Sc4AlInN6 (space group Cmmm) / DFT (r2SCAN) / ΔE_f: -1.59 eV/atom
Ga3PAsSb (space group P3m1) / PET-OMat-S (machine-learned potential) / ΔE_f: -0.24 eV/atom
TiVGe4 (space group F222) / DFT-LDA (remark: doubtful: it includes the strain energy of another functional's geometry) / ΔE_f: -0.31 eV/atom
In6AlGaAs4Sb4 (space group Pm) / PET-OMAD-S (machine-learned potential) / ΔE_f: -0.14 eV/atom
BaSeS3 (space group P21/m) / DFT (PBEsol) / ΔE_f: -0.84 eV/atom
Cd2Zn4Se3Te3 (space group P3m1) / MACE-MPA-0 (machine-learned potential) / ΔE_f: -0.57 eV/atom
Mg2SnBr6 (space group C2/m) / PBE+D3(BJ) / ΔE_f: -1.47 eV/atom
3R-NbS2 (space group R3m) / PET-OMat-S (machine-learned potential) (remark: doubtful: it includes the strain energy of another functional's geometry) / ΔE_f: -1.01 eV/atom [measured: NbS2 (phase not stated): formation enthalpy -356 kJ/mol, or -1.23 eV/atom (298.15 K)]
Hf3Ti3Cr2N8 (space group Immm) / SCAN (remark: doubtful: it includes the strain energy of another functional's geometry) / ΔE_f: -1.71 eV/atom
ordered Hf0.25Zr0.75O2 (space group Immm) / DFT-LDA (remark: doubtful: it includes the strain energy of another functional's geometry) / ΔE_f: -3.81 eV/atom
Na4H3F (space group Pm-3m) / rev-vdW-DF2 / ΔE_f: -0.79 eV/atom
BiSbTe3 (space group P21/m) / PBE+D3(BJ) / ΔE_f: -0.18 eV/atom
ordered In0.5Ga0.5P (space group Pmc21) / PET-OMat-S (machine-learned potential) / ΔE_f: -0.31 eV/atom
In5GaTe3Se3 (space group Cm) / DFT (r2SCAN) (remark: doubtful: it includes the strain energy of another functional's geometry) / ΔE_f: -0.56 eV/atom
PbSnSe2Te (space group R3m) / rVV10 / ΔE_f: -0.28 eV/atom
HfZrGe2O8 (space group I-4m2) / MACE-MPA-0+D3(BJ) (machine-learned potential) / ΔE_f: -2.78 eV/atom